Simulation summary

When Sc$_4$Te$_3$SeCl$_4$ (space group Fmm2, No. 42) is calculated with r²SCAN+D3(BJ), the calculated bandgap is 0.8 eV. We ran PBEsol on Ta at the Zn position in zinc-blende ZnS (on 1 of 27 sublattice sites) (remark: doubtful) and found that its energy of substitution is 3.4 eV. We ran r²SCAN+SOC on C54 TiSi$_2$ and found that its N(E) within ~0.4 eV of E$_F$ is 0.347 states/eV per atom. We ran HISS on CdCN2 (space group R-3m) and found that its calculated minimum vertical band gap is 4.337 eV. We ran MGGAC on a (001) slab of HfRhAs (space group Pnma, No. 62) (11.3 Å thick layer) and found that its calculated bandgap is 0.0 eV. We ran HSE06 on Ni at the Co position in TaNbRu$_5$Co (space group P4/mmm, No. 123) (on 1 of 4 sublattice sites) and found that its energy of substitution is -1.0 eV. We ran PBEsol on Pb at the Cu position in CaCu$_2$O$_3$ (space group Pmmn, No. 59) (on 1 of 16 sublattice sites) (remark: doubtful) and found that its energy of substitution is 0.2 eV. When a neutral S vacancy (site 3 of 4) in Bi$_5$S$_7$ (space group C2/m, No. 12) (S-rich environment, 36 atoms per supercell) is calculated with BEEF-vdW (remark: doubtful: it includes the strain energy of another functional's geometry), the energy of formation is 1.2 eV.